Ta4Fe3 (space group P6/mmm), (11-20) surface, slab: large by DFT (r2SCAN) -> fluorine adsorption energy calculated with the r²SCAN functional -2.224 eV
(100) Nb3Ru5B2 surface (space group P4/mbm) by DFT (r2SCAN) -> fluorine adsorption energy calculated with the r²SCAN functional -2.198 eV
(100) Ti7MoN8 surface (space group Fm-3m) by DFT (r2SCAN) -> fluorine adsorption energy calculated with the r²SCAN functional -1.735 eV
(112) GdCuAl4 surface (space group Cmcm) by DFT (r2SCAN) -> fluorine adsorption energy calculated with the r²SCAN functional -2.285 eV